KNa2Sn2I7 (Imm2) by r2SCAN+rVV10 -> formation energy -1.0 eV per atom
BaInSn (P6_3/mmc) by r²SCAN -> DOS(E_F) (with SOC) 0.22 per eV per atom
Fe3ZnGe (R-3m) by r²SCAN -> fractional change in magnetic moment per fractional change in volume 0.65, K 121 GPa
YRh2Sn (I4/mmm) by r²SCAN -> Y 4d partial density of states at the Fermi level per eV per Y atom 0.27, Rh 4d partial density of states at the Fermi level per eV per Rh atom 0.34, Sn 5s partial density of states at the Fermi level per eV per Sn atom 0.018, Sn 5p partial density of states at the Fermi level per eV per Sn atom 0.30
ZnCr2(PO4)2 (C2/c) by r2SCAN+U -> effective mass of electrons 3.40 m_0
CuFeAu2O6 (C2/c) by HSE -> calculated smallest direct gap 1.32 eV, calculated E_g^SOC 1.23 eV
RbNa2AlH6 (R3) by r2SCAN shifted to the HSE06 gap -> refractive index in the long-wavelength limit 1.69, high-frequency relative permittivity 2.86, refractive index n (λ = 589 nm) 1.73, Δn (long-wavelength limit) 0.019, Δn(589 nm) 0.020, Abbe number V_d 23
Ba3PaTi2O9 (P-3m1) by r²SCAN -> average net Bader charge per Ba atom 1.57 e, average net Bader charge per Pa atom 2.83 e, average net Bader charge per Ti atom 2.20 e, average net Bader charge per O atom -1.33 e
Ti2RhIr (Fm-3m) by r²SCAN -> formation energy -0.8 eV per atom
W2Al5 (P4/mbm) by r²SCAN (remark: metallic, and in good metals electrons carry most of the heat) -> B/G 1.73, longitudinal sound velocity 6.08 km s⁻¹, shear wave velocity 3.48 km s⁻¹, Debye sound velocity v_D 3.86 km s⁻¹, Θ_D 455 K, κ_min 1.1 W m⁻¹ K⁻¹
Sc4MgAgIn2 (R-3m) by r²SCAN -> plasma energy 2.44 eV, rms electron group velocity at E_F 2.46 ×10⁵ m/s, ρ_0λ product 22.0 ×10⁻¹⁶ Ω m², lowest plasma frequency ω_p 2.41 eV, maximum Drude plasma frequency 2.48 eV, product of bulk resistivity and mean free path (ρ_0λ) along the optimal axis 21.6 ×10⁻¹⁶ Ω m²
Mg2Co5NiB2 (P4/mbm) by r²SCAN -> magnetic polarization J 0.45 T, DOS spin polarization at E_F -45 %
Ta4AlGeC2 (P-6m2) by r²SCAN -> reflectivity at 450 nm 45 %, reflectivity at 550 nm 46 %, reflectivity at 633 nm 56 %, reflectivity at 650 nm 57 %
Mn2HfSe4 (P4_122) by r²SCAN -> electron DOS mass m_de 0.22 m_0, effective DOS N_c (T = 300 K) 2.6e+18 cm⁻³, gap to the next-higher conduction band in the same spin channel 0.57 eV, energy separation to the opposite-spin conduction band minimum 0.49 eV, hole effective mass 0.89 m_0, m_dh* 0.62 m_0
LiBaErS3 (Cmcm) by r²SCAN -> average net Bader charge per Li atom 0.86 e, average net Bader charge per Ba atom 1.51 e, average net Bader charge per Er atom 1.96 e, average net Bader charge per S atom -1.45 e
Sr2CaPt (Pnma) by r²SCAN -> density of states at the Fermi level 0.61 per eV per atom